DFT results

When Al2Pt2Ti (#59) is calculated with r²SCAN, the interband ε2 (0.5 eV) is 33, the interband ε2 (0.75 eV) is 38, the interband ε2 (1 eV) is 30, the interband ε2 (1.25 eV) is 22, the interband ε2 (1.5 eV) is 22 and the interband ε2 (2 eV) is 19.
We ran r²SCAN on In3RhLa2 (#25) and found that its mean Bader charge (La) is 1.42 e, its mean Bader charge (Rh) is -1.25 e and its mean Bader charge (In) is -0.53 e.
We ran r2SCAN+rVV10 on Ta6ThCl18 (#148) and found that its volume is 25.6 Å³ per atom.
We ran r²SCAN on Ca2NF (Fd-3m) and found that its volume is 15.3 Å³ per atom.